{"formula": "RuTi3CN", "sg": "Amm2", "xc": "DFT-HSE06", "V/N [Å^3/atom]": 12.0}
{"formula": "NbV2", "sg": "Fd-3m", "xc": "DFT-r2SCAN", "V/N [Å^3/atom]": 15.1}
{"formula": "Ba2SiSe4", "sg": "P2_1/m", "xc": "CAM-B3LYP+SOC", "calculated bandgap [eV]": 5.97}
{"formula": "Ag4Al", "sg": "Immm", "case": "at 15 GPa", "xc": "GAM", "electronic DOS in a window of about ±0.2 eV centered on the Fermi energy [states/eV per atom]": 0.237}
{"formula": "Zn4Cd2Te5Se", "sg": "Cm", "xc": "Stillinger-Weber (force field)", "polycrystalline shear wave velocity [km s⁻¹]": 1.982, "elastic Debye temperature θD [K]": 214.7}
{"formula": "TaAgCu2", "sg": "P4/mmm", "xc": "HISS+SOC", "calculated bandgap [eV]": 0.00}
{"formula": "BaSrB2O5", "sg": "P1", "xc": "DFT-PBEsol", "enthalpy of formation [eV per atom]": -2.84}
{"formula": "Rh5Zn", "sg": "P4/mmm", "case": "+2.4% biaxial strain in the (001) plane", "xc": "DFT-r2SCAN", "remark": "without LO-TO splitting", "highest phonon wavenumber at q = 0 (without LO–TO splitting) [cm-1]": 232}